DFT results

OH-terminated SiO2(101) (α-cristobalite, single silanols, 4.9 OH nm⁻²), etch step (*CH2)2(*O)SiF + HF(g) + NH3(g) → (*CH2)2SiF2 + *OH + NH3(g) (HF breaking the Si-O back bond, with NH3 as the proton's relay; CH2 in place of two of the site's O neighbours), periodic slab with a lateral area of 1.63 nm² | r²SCAN+rVV10 (remark: not checked against measurements) | total binding energy of the two coadsorbed reactants relative to the free molecules and surface (negative if bound) -1.55 eV | overall reaction energy (isolated reactants to isolated products) -0.01 eV | E(separated products) − E(separated reactants) at the best site found -0.18 eV | reaction energy from separated reactants to adsorbed products -0.60 eV